First-principles data

crystal & space group & system & method & remark & result \\
\hline
substitutional zinc impurity at the Σ5 (310)[001] symmetric tilt grain boundary in face-centered cubic copper & - & one Zn atom per 0.20 nm² of boundary, pulled along its normal at 0 K with the lateral lattice held, 40-site bicrystal 3.6 Å across at its narrowest with boundaries 12 Å apart & PBEsol & not checked against measurements; too small to tell from the scatter between runs & change in ideal tensile strength (ITS) with respect to the undoped grain boundary 0.1 % \\
amorphous oxide of In and Ga in the atomic ratio 1:5 & - & O atom (neighbours Ga at 1.95 Å (which has 5 O), Ga at 2.01 Å (6 O), In at 2.07 Å (5 O), Ga at 2.26 Å (4 O); 2.57 Å from the defect) at interstitial H (charge -1; as H on metal; nearest metals Ga at 1.6 Å, In at 2.1 Å, Ga at 3.0 Å, Ga at 3.0 Å and Ga at 3.3 Å) & HSE06 ΔSCF on r2SCAN geometries & not checked against measurements; a learned potential made the glass; usually not the lowest form at this charge; without the cell's charged background, about 0.2 eV higher per unit of positive charge & core-electron binding energy shift ΔCEBE of O 1s from the O mean in the defect-free film -0.90 eV \\
bixbyite indium sesquioxide & - & Ga$_{In}$–Mo$_{In}$ pair, charge +1, spin 1, on the In site with 6 O at a mean 2.18 Å and the In site with 6 O at a mean 2.19 Å, about C1 symmetry, nucleus: Ga with 6 O at 2.00 to 2.24 Å, part of the defect, 3.35 Å from the atom with the most spin & r2SCAN on HSE06 geometries & - & ⁶⁹Ga quadrupolar coupling constant C$_{Q}$ 17.7 MHz; Voronoi atomic spin population ρ 0.012 electrons \\
c-elemental silicon & - & S$_{Si}$–Sb$_{Si}$ pair, charge 0, spin 1/2, about C3v symmetry, nucleus: Si with 4 Si at 2.36 to 2.37 Å, 5.87 Å from the atom with the most spin, mean of 6 alike & PBEsol on HSE06 geometries & the cell is far too small for this state; the isotropic part lacks core polarization & A$_{iso}$(²⁹Si) -19.8 MHz; b(²⁹Si) (A∥ = a + 2b) -0.33 MHz \\
(001) facet of monoclinic-phase HfO$_{2}$, fluorinated to 7.6 bridging F per nm² & - & B atom (bonded to 3 Cl, and to O of the surface) of intact adsorbed BCl3, coverage 0.95 per nm² & r2SCAN ΔSCF on r2SCAN+rVV10 geometries & its lab check passed, but had no case like this; one of several forms of this termination; the surface is metastable, as it has a lower form; partly dissociated, with a bond stretched by over 18% & BE(B 1s) relative to E$_{vac}$ of the surface prior to adsorption (single-line experimental calibration) 198.20 eV \\
GaN(0001), with NH2 on three in four of the top Ga atoms and NH3 on the rest & - & recoil ejection of NH3 from the surface, kick along the outward normal to the group NH3 as a whole, which has 1 N-Ga bond to the surface and whose N lies 0.55 Å below the highest atom, 1.05 nm² cell at 0 K, one trajectory after a recoil of 2.521 eV & r2SCAN molecular dynamics & may be off, as the trajectory didn't conserve energy well & magnetisation integrated within the NH$_{3}$ group's atomic spheres at t = 10.3 fs 0.00 μ_B; magnetisation integrated within the NH$_{3}$ group's atomic spheres at t = 23.8 fs 0.00 μ_B; magnetisation integrated within the NH$_{3}$ group's atomic spheres at t = 40.3 fs 0.00 μ_B; magnetisation integrated within the NH$_{3}$ group's atomic spheres at t = 59.8 fs 0.00 μ_B; magnetisation integrated within the NH$_{3}$ group's atomic spheres at t = 82.3 fs 0.00 μ_B; magnetisation integrated within the NH$_{3}$ group's atomic spheres at t = 107.8 fs 0.00 μ_B \\
CuPd & Pm$\bar{3}$m & in tension along [111], other stresses relaxed & r²SCAN & past the first instability in r2SCAN & true stress at 10% elongation 14.3 GPa; true stress at 12.5% elongation 15.6 GPa; true stress at 15% elongation 16.4 GPa; true stress at 17.5% elongation 16.8 GPa; true stress at 20% elongation 16.8 GPa; true stress at 22.5% elongation 16.6 GPa \\
product complex of the gas-phase protolysis Pt(CH3)3Cp + CH3C(O)OH → Pt(CH3C(O)O)(CH3)2Cp + CH4 & - & singlet & ωB97X-D3(BJ) & - & H–C separation for the bond created by the reaction 1.10 angstrom; Mayer bond order for the hydrogen–carbon bond established in the course of the reaction 0.98 \\
aqueous reaction of H$_{3}$PO$_{4}$ with TaO(OH)$_{2}$-NHTaO(OH)$_{2}$ (a model cluster for the oxidised surface of tantalum nitride) that breaks the Ta–N bond & - & 3 further explicit waters, etchant at 1 mol/L, an alternative to the lowest path found, a path on which the metal first binds the new group & LC-ωPBE-D3(BJ)/SMD//B3LYP-D4 & this method missed its lab check; the metal has fewer neighbors than in many solids, so may react far more easily than its film; the metal may hold too few waters; ωB97M-V's barriers on metals are below measured ones; forms with a further bridge, which can be much lower, were left out & Δ‡G at 25 °C (greatest increase from the reactants or any preceding local minimum) 61.7 kJ mol⁻¹ \\
the reaction CH3CH2OH* → CH2CH2OH* + H* on Rh(111) precovered with 3.0 PF3 per nm² & - & 1.01 nm² cell & harmonic transition-state theory on r2SCAN+rVV10//rev-vdW-DF2 & the same calculation in rev-vdW-DF2 missed its lab check on clean surfaces' barriers; the slab's lower magnetic state isn't used & log10 of the forward rate constant in s⁻¹ at 200 °C 7.4; log10 of the forward rate constant in s⁻¹ at 300 °C 8.2; log10 of the forward rate constant in s⁻¹ at 400 °C 8.8; log10 of the reverse reaction rate per site in s⁻¹ at unit coverages and 300 °C 7.1 \\
Sn at the fcc Ir Σ9 (114)[1$\bar{1}$0] symmetric tilt GB & - & one solute atom per 1.25 nm² & RPBE & only its sign in r2SCAN was checked against measurements; the parted cell's thin grains changed as it relaxed & Rice-Wang strengthening energy per solute atom (positive = strengthening, negative = embrittling), solute left at its as-cleaved site -1.29 eV \\
α-bismuth triselenide & - & point defect Pd$_{Bi}$, in the growth that favours it most, with chemical potentials relative to the elements of -0.55 eV for Pd and -0.78 eV for Bi & r2SCAN+rVV10 with HSE06 band edges & not checked against measurements & ΔE$_{f}$(q = +1) with the Fermi energy at the VBM 0.88 eV; ΔE$_{f}$(q = 0) with the Fermi energy at the VBM 1.19 eV; ΔE$_{f}$(q = -1) with the Fermi energy at the VBM 1.71 eV; ΔE$_{f}$(q = -2) with the Fermi energy at the VBM 2.68 eV; ΔE$_{f}$(q = -3) with the Fermi energy at the VBM 3.52 eV; formation energy ΔE$_{f}$ with the Fermi level at the center of the bandgap 1.19 eV \\